DFT results

## Au/Ru(0001) (single adatom, 1 ML H in fcc hollows)
rev-vdW-DF2 results
remark: the same calculation in r2SCAN+rVV10 missed its lab check on barriers
adatom migration barrier for hopping in the most favourable direction: 0.255 eV

## a single Ru adatom on Cu(100) with Si in a quarter of its top layer
RPBE results
remark: not checked against measurements; the adatom is metastable, as it's lower once it enters or rearranges the surface; functionals disagree on its spin; the added element's arrangement is assumed
adatom migration barrier for hopping in the most favourable direction: 1.346 eV
surface exchange barrier: 0.047 eV

## single Ru adatom on Pd-substituted Co(0001) (Pd in 1/4 of the top layer)
RPBE results
remark: not checked against measurements; the added element's arrangement is assumed
adatom migration barrier for hopping in the most favourable direction: 0.871 eV
surface exchange barrier: 1.422 eV

## single Ru adatom on Sn-substituted Ta(110) (Sn in 1/4 of the top layer)
r2SCAN+rVV10 results
remark: not checked against measurements; probably depends on the cell's size; the added element's arrangement is assumed
adatom migration barrier for hopping in the most favourable direction: 1.543 eV